Q: What does PBEsol give for trigonal ordered Cd0.5Mg0.5S (11-20) (space group P3m1) (4.1 Å film)?
A: The surface energy γ is 0.44 J m-2.